[PBEsol+SOC] VRuCoNi in Pmmm, lattice parameters set to VRuCoPt values: total magnetic moment per atom = 0.32 Bohr magnetons per atom
[GAM] HgFe in P4/mmm, lattice parameters set to PtFe values: total magnetic moment per atom = 0.00 Bohr magnetons per atom